When O on N's site with added H near the interface of Al2O3 on GaN(0001) (4.1 Å into the GaN from interface 1, the Ga face, (0001), of GaN against Al2O3) is calculated with r²SCAN (remark: one site in one model; a metastable level in HSE06; the passivant doesn't stay bonded at the defect; the same calculation in HSE06 missed its lab check), the transition level above valence band of GaN (+1/0) is 0.55 eV. When Co substituting for Al at the NiAl(110)/Si-terminated 3C-SiC(111) coincidence interface (one solute atom per 1.16 nm², matched at 10:14 surface cells, rotated by 10.9°, SiC strained by 1.4% and -0.6%) is calculated with r²SCAN (remark: this method missed its lab check; an idealized interface, with no sites tried inside the SiC; includes a transfer of charge that parted faces wouldn't have), the Rice-Wang change in the work of separation per solute atom (negative if embrittling) (solute on the SiC fracture surface) is 1.89 eV and the change in the work of separation per area (solute on the SiC fracture surface) is 0.26 J/m². We ran r²SCAN on Mg in fcc Ir (at the Σ3 (111)[1-10] coherent twin STGB) (substituting for Ir, 3.12 solute atoms per nm²) and found that its shortest Mg-Ir distance is 2.71 Å, its Bader charge of the Mg solute is 1.64 e and its expansion normal to the boundary, relative to the clean one is 0.01 Å. When an O atom (bonded to 2 Ga and 1 Zn; 3.58 Å from the defect) at an O vacancy (charge +2; the missing O was bonded to 3 Ga; nearest metals Ga at 2.2 Å, Ga at 2.4 Å, Ga at 2.5 Å, Ga at 2.5 Å and Ga at 2.8 Å) in a-GaZnO (Ga:Zn = 5:1) is calculated with LAK on r2SCAN geometries (remark: such values missed their lab check; a learned potential made the glass; includes a lasting rearrangement of the glass), the quadrupole coupling C_Q of ¹⁷O is -4.17 MHz. We ran r²SCAN on Mn at the Ir(111)/bcc Ta(110) coincidence interface (one solute atom per 0.77 nm², matched at 6:5 surface cells, rotated by 19.5°, Ta strained by 0.8% and -1.3%) (remark: not checked against measurements; an idealized interface, with no sites tried inside the Ta; the conductor would break within itself first) and found that its free-surface segregation energy from a substitutional site in bulk Ir (negative if bound) (solute on the Ir fracture surface) is -0.30 eV. We ran r²SCAN on an O atom (neighbours In at 2.09 Å (which has 5 O), In at 2.18 Å (5 O), In at 2.25 Å (5 O), In at 2.35 Å (5 O); 2.8 Å from the defect) at interstitial H (charge -1; as H on metal; nearest metals In at 1.9 Å, In at 2.2 Å, Ga at 2.9 Å, Zn at 2.9 Å and In at 3.1 Å) in amorphous In-Ga-Zn-O (In:Ga:Zn = 10:1:1) (remark: not checked against measurements; a learned potential made the glass; usually not the lowest form at this charge; without the cell's charged background, about 0.2 eV higher per unit of positive charge; with the core hole its sign may differ) and found that its initial-state O 1s binding-energy shift (relative to its element's mean in the defect-free film) is 0.17 eV and its initial-state O 1s binding-energy shift (relative to the same atom without the defect) is 0.33 eV. We ran PBEsol on r2SCAN geometries on a Fe substitutional on Si in cubic cobalt disilicide (CoSi2) (space group No. 225) and found that its magnetic moment of Fe is 1.72 μB. When an O vacancy plus H close to the interface between amorphous SiO2 and β-phase Ga2O3(-201) (1.0 Å into the β-Ga2O3 from interface 1) is calculated with HSE06 (remark: one site in one model; the passivant doesn't stay bonded at the defect; its depth differs with its charge; not checked against measurements), the binding energy (positive if bound) relative to interstitial H 5.2 Å into the β-Ga2O3 (Fermi level at the CBM of β-Ga2O3) is 0.90 eV. We ran LAK on r2SCAN geometries on an O atom (bonded to 3 In and 1 Ga; 3.41 Å from the defect) at interstitial H (charge -1; as H on metal; nearest metals Ga at 1.7 Å, In at 1.9 Å, In at 2.3 Å, Zn at 3.2 Å and Ga at 3.5 Å) in amorphous In-Ga-Zn oxide (In:Ga:Zn = 3:1:2) (remark: such values missed their lab check; a learned potential made the glass; usually not the lowest form at this charge; the sign means little, as η is near 1) and found that its quadrupole coupling C_Q of ¹⁷O is -2.63 MHz. When Tc on Si's site in beta-Si3N4 (space group P63/m) (charge -2, spin 1/2, about C1 symmetry, nucleus: Si with 4 N at 1.65 to 1.77 Å, 3.06 Å from the atom with the most spin) is calculated with HSE06, the net spin on the atom (in its Voronoi cell) is 0.015 electrons, the net s spin on the atom (in its PAW sphere) is 0.004 electrons, the net p spin on the atom (in its PAW sphere) is 0.004 electrons and the net d spin on the atom (in its PAW sphere) is 0.003 electrons. We ran r²SCAN on Hf diffusion along the Σ5 (310)[001] symmetric tilt grain boundary in fcc Rh (remark: this method missed its lab check) and found that its migration barrier of the pair of substitutional Hf and a vacancy on Rh sites (along [001]) is 1.35 eV, its migration barrier of the pair of substitutional Hf and a vacancy on Rh sites (along [1-30]) is 1.52 eV and its migration barrier of the Hf interstitial or interstitialcy (along [001]) is 1.42 eV. When antipolar orthorhombic (Pbca) HfO2 with Gd on 12.5% of the cation sites and compensating vacancies on 3.12% of the O sites (clamped to the polar phase's (111) plane at 0% biaxial strain, in its own lowest orientation, one quasi-random Hf28Gd4O62 cell) is calculated with r2SCAN+rVV10, the mean Bader charge of Gd is 2.21 e, the mean Bader charge of Hf is 2.72 e and the mean Bader charge of O is -1.37 e.